Crystal & Symmetry & Method & Volume per atom [A^3/atom] \\
\hline
TlNp2O6 & P4bm & r2SCAN & 17 \\